First-principles data

Within HSE06, V$_{Hf}$ in hafnium oxide HfO$_2$ (Pca2$_1$, #29) (spin magnetic moments of 0 and 1 μB in charge states -2 and -3, respectively, metastable in charge state -3) (remark: one charge is never the lowest (negative U)) is found to have a generalised configuration coordinate offset ΔQ between the -2 and -3 charge states of 5.78 amu^½ Å and a largest atom displacement on changing charge state, -2/-3 of 1.05 Å.